With r2SCAN+rVV10, we obtain for the reaction RuO4 → RuO3* + O* at a full inhibitor layer of trimethoxy(propyl)silane (bound by Si(nPr)(OMe)3 → SiC6H15O3* + ½ H2; 1.9 per nm²), less one molecule per cell, on clean Ru(0001) (1.57 nm² supercell) (remark: an unconfirmed saddle) a shorter reacting Ru-O distance at the transition state of 2.05 Å and a longer forming-or-breaking Ru-O distance at the TS of 2.30 Å.
Calculations on an O atom (bonded to 3 In and 1 Zn at 2.00 to 2.20 Å) in InGaZnO₄ in the amorphous phase (defect-free, melt-quenched sample 2) with DFT-r2SCAN (remark: such values missed their lab check; a learned potential made the glass) yield a nuclear quadrupole coupling constant C_Q of ¹⁷O of -1.57 MHz and a quadrupolar asymmetry parameter η_Q of 0.37.